HSE06@PBE gives 1T-hafnium disulfide (space group P-3m1, No. 164) (biaxially strained by +0.8% in the (0001) plane) (remark: doubtful: the step to a band edge, which was taken from another method's bands, may not hold here) a computed smallest direct gap of 2.807 eV.

PBE+D3 gives GaAl5P6 (space group Pmm2, No. 25) (with the lattice vectors of GaAl5As6) a computed smallest direct gap of 1.756 eV.